{"compound": "hexafluoroacetylacetone (enol) adsorbed on α-cristobalite SiO2(101) with 4.9 Si-CH3 per nm²", "system": "not dissociated, surface concentration 0.61E14 cm-2", "method": "RPBE-D3//r²SCAN+rVV10", "remark": "not checked against measurements", "electronic adsorption energy ΔE_ads, exothermic negative [eV]": -0.38}
{"compound": "BuNH2 adsorbed on Si(100)-(2×1), with one OH and one H on each dimer, and every OH on the same side of the row", "system": "coverage 0.85 per nm², intact", "method": "rev-vdW-DF2//r²SCAN+rVV10", "remark": "not checked against measurements", "electronic adsorption energy ΔE_ads, exothermic negative [eV]": -0.93}
{"compound": "BCl3 adsorbate on a hydroxylated α-Al2O3(0001) surface with a bridging OH coverage of 15.3 per nm²", "system": "not dissociated, surface concentration 0.73E14 cm-2", "method": "HSE06-D3//r²SCAN+rVV10", "remark": "not checked against measurements; a bond of the surface opens", "electronic adsorption energy ΔE_ads, exothermic negative [eV]": -1.65}
{"compound": "Mo(CO)6/fluorinated m-HfO2(-111) (18.3 F nm⁻²)", "system": "not dissociated, surface concentration 0.76E14 cm-2", "method": "rev-vdW-DF2//r²SCAN+rVV10", "remark": "not checked against measurements; the surface is metastable, as it has a lower form; a bond of the surface opens", "electronic adsorption energy ΔE_ads, exothermic negative [eV]": -0.44}